DFT results

silicon dioxide (P6_222, no. 180), +1.2% equibiaxial strain in (10-10) by DFT-PBEsol -> CBM effective mass 0.52 m0 [lab value: SiO2 (amorphous): electron mass = 0.5 m_e (film, tunnelling effective mass, thermally grown thin oxide, Fowler-Nordheim tunnelling)]
ordered VS1.5Se0.5, freestanding sheet, in-plane εxx = εyy = +1% by DFT-PBEsol -> net spin moment 0.27 μB per atom
In2GaY2As (Amm2, no. 38) by DFT (LDA) -> calculated band gap Eg 0.00 eV
PtPdTe2 (P-3m1, no. 164), external pressure of 1 GPa by revPBE -> DOS within ~0.2 eV of EF 0.539 states/eV per atom